Simulation summary

## thermal ALD of Rh on Rh(211) from Rh(acac)(cod), then H2, doses: 10 Pa for 2 s then 100 Pa for 10 s, with 5 s purges, acac: acetylacetonate, cod: 1,5-cyclooctadiene
a mean-field microkinetic model on r2SCAN+rVV10//rev-vdW-DF2 (worse than guessing on published processes) results
remark: this model missed its lab check; every site acts as a step edge in the model; the precursor already loosens a ligand as it lands; the model has no sink for the precursor's carbon, so any that stays limits growth; the slab's lower magnetic state isn't used; self-limited growth
net growth per cycle (GPC) of Rh at 300 °C: 1.4 atoms/nm²
net growth per cycle (GPC) of Rh at 400 °C: 1.4 atoms/nm²